rev-vdW-DF2 gives NaBiNH (R3m, No. 160) a density of 6.507 g/cm³, a mean distance to the nearest neighbour of 2.410 Å, a lattice constant a of 3.559 Å, a lattice constant c of 17.24 Å and a mean distance from the Na site to its 3 nearest neighbours of 2.482 Å.
PBE predicts that BaK2S2 (P-3m1) (remark: without LO-TO splitting) has a top optical phonon of 195 cm-1.
PBEsol gives Pt3TeSSe4 (Cm, No. 8) a lattice constant a of 6.548 Å, a lattice constant b of 11.35 Å, a lattice constant c of 4.898 Å, a density of 9.682 g/cm³, a mean distance to the nearest neighbour of 2.491 Å and a β of the conventional cell of 90.73 °.
r2SCAN predicts that a 2D sheet of WSe2 (remark: doubtful: so small a gap may close between the k-points) has a calculated band gap of 0.05 eV.
PET-OMat-S (machine-learned potential) predicts that MnFe3 (R-3m) has an elastic constant C44 of 73.10 GPa, a Poisson's ratio (Hill average) of 0.293, a longitudinal speed of sound in a polycrystal of 5.815 km/s, a transverse speed of sound in a polycrystal of 3.147 km/s and an elastic Debye temperature of 467.4 K.
HSE06 gives ScGa2BN4 (P3m1) a calculated smallest direct gap of 3.776 eV.
MACE-MPA-0 (machine-learned potential) gives Rb2NiTe2 (Immm, No. 71) (+1% strain applied along the [010] axis) a lowest optical phonon at the zone centre (negative if imaginary) of 43.31 cm⁻¹.
GFN1-xTB (tight binding) predicts that RuO2 (P42/mnm, No. 136) ((001) biaxial strain, ε = -1.2%) has an energy relative to the unstrained cell of 2.486 meV/atom and a mean in-plane stress, positive in tension of -3.758 GPa.
LDA gives BaAl2HfO6 (P4/mmm, No. 123) (remark: doubtful: it includes the strain energy of another functional's geometry) an energy of formation of -3.24 eV/atom.
WC gives BaCa2As2 (Cmc21, No. 36) a calculated band gap of 0.64 eV.
HSE06 predicts that a sheet of CrTe2 (remark: not the ground state) has a largest spin moment on one atom of 3.151 μB.
LDA gives Sc2SeTe2 (R-3m, No. 166) (remark: without LO-TO splitting) a top optical phonon of 250 cm-1.
PBE predicts that Pb2ZrTiO6 (P4/mmm, No. 123) has a hole mass (harmonic mean over directions) of 0.420 m_e.
LDA gives ZrAlB4 (Pmmm, No. 47) an energy of formation of -0.51 eV/atom.
PBEsol gives rutile CrO2 (P42/mnm, No. 136) (-2.4% (110) biaxial strain, out-of-plane dimension fixed) a density of states within about 0.2 eV of the Fermi level of 0.275 states/eV per atom, a spin polarisation near the Fermi level of 99.77 %, a largest spin moment on one atom of 1.975 μB and a mean in-plane stress, positive in tension of -19.01 GPa.
MACE-MPA-0 (machine-learned potential) predicts that Mo4AlSe8 (F-43m, No. 216) has a bulk modulus of 83 GPa.